[PBEsol] Hf2PtNiGe2 (#160): frequency of the lowest Γ-point optical mode (negative values denote imaginary frequencies) = 87.62 1/cm
[r2SCAN+rVV10] CrBi3Se6S2 (#12): average volume per atom = 25.0 Å³/atom
[PBEsol] ZrVCu2Ga4 (#99), -1.5% uniaxial strain along [100]: average volume per atom = 14.8 Å³/atom
[r2SCAN] Mg3La2LuN3O3 (#12): conduction-band effective mass = 0.35 m_e
[PET-MAD-S 1.6 (machine-learned potential)] Be2ZnSSe2 (#36): formation energy per atom = -0.99 eV/atom
[PBEsol] ordered In0.4Al0.6P (#160), +0.75% biaxial strain in the (10-10) plane: average volume per atom = 22.6 Å³/atom
[HSE06] CaCr2O5 (#11) (remark: not the ground state): magnetic moment per atom = 0.00 Bohr magnetons per atom
[r2SCAN] Zr4HfAlN6 (#12), +0.5% biaxial strain in the (001) plane: d_max from Zr to its first coordination shell = 2.522 angstrom, strain perpendicular to the (001) plane = -0.315 %